Computed values

- Au5SbSn4 (space group R-3m, rhombohedral): G0W0@r2SCAN excited-electron lifetime at 2 eV from one-shot GW 8.5 fs, hot-electron inelastic mean free path at 2 eV calculated with G0W0 10.8 nm, hot-electron inelastic mean free path at 5 eV calculated with G0W0 3.1 nm, G0W0 quasiparticle lifetime of holes 2 eV below the Fermi level 8.3 fs, inelastic scattering length of holes at 2 eV in the G0W0 approximation 9.0 nm
- LuN3Zr2 (space group Immm, orthorhombic): r²SCAN average volume per atom 12.4 Å^3/atom
- Ag2O7V2 (space group P-1, triclinic): r2SCAN+U site magnetic moment (max.) 0.41 Bohr magnetons, magnetic polarization J 0.00 T, FM stabilisation energy against the most favourable competing order -36 meV per magnetic atom
- dicalcium silicide (Ca2Si) (space group Fm-3m, cubic): HSE06 calculated lowest direct bandgap 1.06 eV; vs experimental value: Ca2Si (Pnma): band gap 0.9 eV (298 K)